DFT results

rMS-RPBEl predicts that CoRh₂Au [No. 119] has a theoretical VBM–CBM gap of 0.00 eV.
r2SCAN gives NaSeO4 [P-1] a θD from the mean sound velocity of 305.5 K.